DFT results

orthorhombic Nb15Mo (Cmmm, #65) by DFT (r2SCAN) => elastic tensor component C11 259 GPa, elastic tensor component C12 139 GPa, elastic tensor component C13 139 GPa, elastic tensor component C22 207 GPa, elastic tensor component C23 188 GPa, elastic tensor component C33 212 GPa
trigonal AlSiCN (P3m1, #156) by DFT (r2SCAN) => elastic tensor component C11 469 GPa, elastic tensor component C12 119 GPa, elastic tensor component C13 80.3 GPa, elastic tensor component C33 457 GPa, elastic tensor component C44 127 GPa, elastic tensor component C14 -7.1 GPa
orthorhombic Ca2NiRh4B4 (Fmmm, #69) by DFT (r2SCAN) => maximum ρλ over the transport axes 63.3 ×10⁻¹⁶ Ω m²
tetragonal CaCu2AlS4 (I-42m, #121) by DFT (r2SCAN) => mean Bader basin volume V_Bader of Ca 13.6 Å³, mean Bader basin volume V_Bader of Cu 13.9 Å³, mean Bader basin volume V_Bader of Al 4.9 Å³, mean Bader basin volume V_Bader of S 26.0 Å³
KYCuSe3 (P21/m) by r²SCAN+rVV10 => L* 43, CIE a* 8, colour coordinate b* -11, chroma (C*ab) 13
monoclinic LaNb3O9 (C2/m, #12) by r²SCAN shifted to the HSE06 gap => long-wavelength index of refraction 2.21, high-frequency relative permittivity 4.89, refractive index n (λ = 589 nm) 2.30, Δn (long-wavelength limit) 0.053, birefringence at 589 nm 0.059, νd 20
tetragonal Cd2GeSe4 (I-4, #82) by r²SCAN+rVV10 shifted to the HSE06 gap => theoretical blueshift of the absorption onset from the bandgap 0.05 eV, direct absorption onset at α = 10 μm⁻¹ 2.89 eV, absorption coefficient at 589 nm from direct transitions 2.5 per μm, ideal solar cell efficiency for a 0.5 μm thick absorber with direct absorption only 22.5 %
rhombohedral BiInSe2 (R-3m, #166) by r²SCAN+rVV10 => mean Bader charge on bismuth atoms 1.04 e, mean Bader charge on indium atoms 0.69 e, mean Bader charge on selenium atoms -0.86 e
Cs3Nb5O14 (P31m) by DFT (r2SCAN) => mean Bader basin volume V_Bader of Cs 35.6 Å³, mean Bader basin volume V_Bader of Nb 11.3 Å³, mean Bader basin volume V_Bader of O 18.3 Å³
cubic TiPtZnAl (F-43m, #216) by DFT (r2SCAN) => L* 74, CIE a* 2, colour coordinate b* 9, chroma (C*ab) 9
monoclinic Ba4Fe2WMoO12 (C2, #5) by r²SCAN+U shifted to the HSE06 gap => long-wavelength index of refraction 2.35, high-frequency relative permittivity 5.51, refractive index n (λ = 589 nm) 2.44, Δn (long-wavelength limit) 0.065, birefringence at 589 nm 1.310, direct absorption onset at α = 1 μm⁻¹ 1.78 eV
Ag2Cr2GeS6 (C2/m) by DFT (r2SCAN) => ΔE_hull 38 meV atom⁻¹, atomization energy per atom 3.73 eV atom⁻¹, mass density 4.26 g cm⁻³